Computed values

| Formula | Case | Theory | Remark | ¹⁷O C_Q [MHz] |
|---|---|---|---|---|
| amorphous InGaZnO_x (In/Ga/Zn molar ratio 3/2/1) | O atom (bonded to 1 Ga and 2 Zn at 1.82 to 1.93 Å), non-defective cell, melt-quench realization 4 | LAK on r²SCAN geometries | such values missed their lab check; a learned potential made the glass | -3.59 |